Calculated properties

At the r2SCAN level, FeLaAs2 (Pmma, #51) shows a minimum Fe–As interatomic distance of 2.51 Å, a dNN(As–As) of 2.59 Å and a minimum La–As interatomic distance of 3.08 Å.
According to r2SCAN, ZnZrMgSc (P4mm, #99) has a minimum Sc–Zn interatomic distance of 2.85 Å, a minimum Zr–Zn interatomic distance of 2.91 Å and a minimum Mg–Zr interatomic distance of 3.11 Å.
At the r2SCAN level, TiNbGe (P4/nmm) shows a dNN(Ti–Ti) of 2.59 Å, a minimum Ti–Ge interatomic distance of 2.67 Å and a minimum Nb–Ge interatomic distance of 2.70 Å.
According to r2SCAN+U, CrSr2O4Cl (Pbcm, #57) has a minimum Cr–O interatomic distance of 1.70 Å, a minimum Sr–O interatomic distance of 2.55 Å and a minimum Sr–Cl interatomic distance of 2.96 Å.
At the r2SCAN level, In2Rh2Ba (P4/nmm, #129) shows a minimum Rh–In interatomic distance of 2.68 Å and a minimum Ba–Rh interatomic distance of 3.42 Å.
According to r2SCAN+rVV10, Cr2SbTe6 (P-31m, #162) has a minimum Cr–Te interatomic distance of 2.74 Å and a minimum Sb–Te interatomic distance of 3.00 Å.
At the r2SCAN level, RhCuNa2F8 (P-1, #2) shows a minimum Cu–F interatomic distance of 1.82 Å, a minimum Rh–F interatomic distance of 1.89 Å and a minimum Na–F interatomic distance of 2.21 Å.
At the r2SCAN level, Y4Pd2Cu (R-3m) shows a minimum Y–Pd interatomic distance of 2.99 Å and a minimum Y–Cu interatomic distance of 3.00 Å.
According to r2SCAN+rVV10, Ag2Ba2Se3 (C2/m, #12) has a minimum Ag–Se interatomic distance of 2.71 Å and a minimum Ba–Se interatomic distance of 3.20 Å.
According to r2SCAN+rVV10, Y5CaTe6 (C2/m, #12) has a minimum Ca–Te interatomic distance of 3.07 Å and a minimum Y–Te interatomic distance of 3.07 Å.
According to r2SCAN+rVV10, Np2ScRb3S6 (C2/m, #12) has a minimum Sc–S interatomic distance of 2.65 Å, a minimum Np–S interatomic distance of 2.82 Å and a minimum Rb–S interatomic distance of 3.27 Å.
At the r2SCAN+rVV10 level, NaH3SSe (C2/m, #12) shows a minimum H–S interatomic distance of 1.38 Å, a minimum H–Se interatomic distance of 1.47 Å and a minimum Na–S interatomic distance of 2.79 Å.
According to r2SCAN+rVV10, C15H15NO4S (P-1) has a minimum H–N interatomic distance of 1.02 Å, a minimum C–H interatomic distance of 1.08 Å, a minimum C–O interatomic distance of 1.22 Å, a dNN(C–C) of 1.38 Å and a minimum O–S interatomic distance of 1.43 Å.
At the r2SCAN+rVV10 level, La4SiPSe2 (P2/m) shows a minimum La–P interatomic distance of 3.00 Å, a minimum La–Si interatomic distance of 3.01 Å and a minimum La–Se interatomic distance of 3.11 Å.
At the r2SCAN level, Ir2RuMg (P4/mmm, #123) shows a minimum Ru–Ir interatomic distance of 2.66 Å and a dNN(Mg–Mg) of 2.75 Å.
According to r2SCAN, Pt3CaB (P-6m2, #187) has a minimum Pt–B interatomic distance of 2.19 Å and a dNN(Ca–Ca) of 3.00 Å.
According to r2SCAN, Sr2Mg5Zn4 (C2/m) has a dNN(Zn–Zn) of 2.42 Å, a minimum Mg–Zn interatomic distance of 2.71 Å and a minimum Sr–Zn interatomic distance of 3.28 Å.
At the r2SCAN level, Ir4Zr2MgY (R-3m, #166) shows a minimum Zr–Ir interatomic distance of 2.73 Å, a minimum Mg–Ir interatomic distance of 2.80 Å and a minimum Y–Ir interatomic distance of 2.86 Å.
According to r2SCAN+rVV10, CdTl2NaCl5 (Cmc21, #36) has a minimum Na–Cl interatomic distance of 2.59 Å, a minimum Cd–Cl interatomic distance of 2.61 Å and a minimum Tl–Cl interatomic distance of 3.06 Å.
According to r2SCAN, Zr2B3 (Cmcm, #63) has a dNN(B–B) of 1.84 Å and a minimum Zr–B interatomic distance of 2.54 Å.
According to r2SCAN, Ga2MnMg (P4/mmm, #123) has a minimum Mg–Ga interatomic distance of 2.82 Å and a minimum Mn–Ga interatomic distance of 2.82 Å.
According to r2SCAN, ScPd2Pb (Fm-3m) has a minimum Pd–Pb interatomic distance of 2.87 Å and a minimum Sc–Pd interatomic distance of 2.87 Å.
According to r2SCAN, Al2Pd5La (Immm, #71) has a minimum Pd–Al interatomic distance of 2.40 Å and a minimum La–Pd interatomic distance of 3.25 Å.
At the r2SCAN level, Bi2SF4 (P42/mnm) shows a minimum Bi–F interatomic distance of 2.40 Å and a minimum Bi–S interatomic distance of 2.93 Å.
At the r2SCAN level, Ta3Ru2Rh (P4/mmm) shows a minimum Ta–Ru interatomic distance of 2.66 Å and a minimum Ta–Rh interatomic distance of 2.81 Å.
According to r2SCAN, Pa6C5H (C2/m, #12) has a minimum Pa–C interatomic distance of 2.46 Å and a minimum Pa–H interatomic distance of 2.53 Å.
According to r2SCAN, EuI3O9 (P21/c, #14) has a minimum I–O interatomic distance of 1.81 Å and a minimum Eu–O interatomic distance of 2.35 Å.
According to r2SCAN, ZrYBa2O6 (C2/m, #12) has a minimum Zr–O interatomic distance of 2.10 Å, a minimum Y–O interatomic distance of 2.24 Å and a minimum Ba–O interatomic distance of 2.73 Å.
At the r2SCAN+U level, PuCaCsF6 (Imma, #74) shows a minimum Ca–F interatomic distance of 2.17 Å, a minimum Pu–F interatomic distance of 2.27 Å and a minimum Cs–F interatomic distance of 2.85 Å.
At the r2SCAN+rVV10 level, AmSn3I8 (P3m1) shows a minimum Sn–I interatomic distance of 3.19 Å and a minimum Am–I interatomic distance of 3.21 Å.
At the r2SCAN+rVV10 level, CdAg2GeTe3Se (Cm, #8) shows a minimum Ge–Se interatomic distance of 2.40 Å, a minimum Ge–Te interatomic distance of 2.60 Å, a minimum Ag–Se interatomic distance of 2.61 Å and a minimum Cd–Se interatomic distance of 2.72 Å.
According to r2SCAN, NpCd2PbO6 (R3, #146) has a minimum Np–O interatomic distance of 2.08 Å, a minimum Cd–O interatomic distance of 2.23 Å and a minimum Pb–O interatomic distance of 2.39 Å.